Calculated properties

W3MoGeSi7 [Cm] by r2SCAN meta-GGA => DOS near E$_F$ (about ±0.4 eV) 0.109 states/eV per atom
Ru3IrO8 [Cmmm] by r2SCAN meta-GGA => DOS near E$_F$ (about ±0.4 eV) 0.489 states/eV per atom